Computed values

At the r²SCAN level, Ir_i in amorphous HfAl2O5 (+1 charge state, average over supercells) (remark: a learned potential made the glass) shows a Bader atomic charge of Ir at the migration starting point of 0.44 e, a total magnetization at the starting point of the migration path of 0.0 μB, a nearest-neighbor distance of Ir in the initial state of migration of 2.04 Å and a glass strain energy at the initial minimum of the migration path of 2.04 eV.
According to r²SCAN, Ir_i in amorphous GeO2 (+1 charge state, average over supercells) (remark: a learned potential made the glass; a saddle is unconfirmed) has a Bader charge of Ir at the migration saddle point of 0.69 e, a net spin moment at the migration saddle point of 0.0 μB, a d_min(Ir–X), X = any atom, migration saddle point of 2.00 Å and a glass strain energy at the top of the migration barrier of 5.14 eV.
According to r²SCAN on r²SCAN+rVV10 geometries, a surface Ir atom (bonded to 9 Ir, and to I of the adsorbate; 1.2 Å below the adsorbate-free surface's top heavy atom; one of 3 alike) beside intact adsorbed TiI4 on 0.25 ML O(fcc)/Ir(111)-(2×2) (coverage 0.98 × 10¹⁴ cm⁻²) (remark: at best metastable, as a reacted form is lower; a bond of the surface opens) has a net Bader charge of the iridium atom in the ground state of -0.05 e, a Bader charge of Ir with the core hole (hole charge included) of -0.20 e and a spread of the Ir 4f7/2 initial-state shifts across like atoms (highest minus lowest) of 0.11 eV.
According to r²SCAN, Ir replacing Ga (Ir_{Ga}) in wurtzite GaN (charge +2, atom: Ir with 4 N at 1.93 to 1.98 Å, part of the defect) has a net Bader charge on Ir in the ground state of 1.22 e.
At the r²SCAN level, Ir_i in amorphous La2Hf2O7 (total cell charge 0, mean over cells of the lowest-energy site) (remark: a learned potential made the glass) shows a Bader effective charge of Ir, positive for electron loss of -0.08 e and a net spin magnetization of 1 μB.
At the r²SCAN level, an extra Ir atom in amorphous Ga2O3 (charge +1, mean over cells' lowest sites) (remark: a learned potential made the glass) shows a Bader effective charge of Ir, positive for electron loss of 0.56 e and a net spin magnetization of 0.0 μB.
At the r²SCAN level, Ir on Nb's site in Nb4N3 (space group I4/mmm) (the lowest of the inequivalent sites) shows a QTAIM atomic charge q(Ir) of 0.13 e, an atomic magnetic moment of iridium of 0 μB, a trace of the relaxation volume tensor of -2.1 Å3 and a shortest iridium-nitrogen distance of 2.09 Å.